| formula | space group | case | theory | calculated band gap [eV] |
|---|---|---|---|---|
| wolframite InTaO4 | P2/c | (001) face, 5.2 Å film | HSEsol | 4.39 |
| MgYLuNi9 | R3m | - | vdW-DF-cx | 0.00 |